First-principles data

HSE gives interstitial H in non-crystalline In-W oxide of metal ratio In:W = 5:1 (mean across sites) (remark: a learned potential made the glass; probably too shallow; leaves out levels buried in the valence band, so may be too shallow) an ε<sub>occ</sub>(H) − E<sub>CBM</sub>, q = -1 of -2.49 eV.